At the r²SCAN level, orthorhombic titanium chromium oxide (TiCrO4) (Pmn21) shows a density of states within about 0.4 eV of the Fermi energy of 0.158 states/eV per atom, a spin polarization around the Fermi energy of 100 % and a largest local spin magnetic moment μ_spin of 1.755 Bohr magnetons.

According to LDA, Mg substituting for Ti in Ti2TaAlC2 (P63/mmc) (8.33% Mg) has a density of states within about 0.4 eV of the Fermi energy of 0.349 states/eV per atom.

At the PBE level, orthorhombic Ge2 Si4 Ti3 (C222) shows a density of states within about 0.4 eV of the Fermi energy of 0.441 states/eV per atom.

At the PBE level, C_i[0] in fcc Ir (Fm-3m) (27 atoms/cell) (remark: doubtful: the average over energy may be far from the value at the Fermi level itself, and can even change the other way) shows a density of states within about 0.4 eV of the Fermi energy of 0.904 states/eV per atom.